Q: What does HSE06 on r2SCAN geometries give for an O atom (bonded to 2 In and 2 Zn; 2.74 Å from the defect) at an O vacancy holding two H (charge 0; as two H on metals; the missing O was bonded to 2 In and 1 Zn; nearest metals Zn at 1.8 Å, In at 1.9 Å, In at 2.4 Å, In at 3.1 Å and Zn at 3.6 Å) in a-In-Zn-O (cation ratio In:Zn = 1:2) (remark: such values missed their lab check; a learned potential made the glass)?
A: The NQCC C_Q for ¹⁷O is -3.01 MHz.

Task: estimate the r2SCAN+rVV10 result for the band of the rock of GeH3 bonded to Si (mixed with the motion of the slab's own bonds; 4 modes per cell) at the reacting site after the step Ge2H6(g) → GeH3* + GeH3* (at two neighbouring top atoms (bare Si and bare Si)) on otherwise H-saturated Si(111) surface (lateral cell size 1.2 nm²) (remark: the product may have lower forms; less sure, as it couples to atoms that were held).
Answer: assigned motion's contribution to the vibrational band 76 %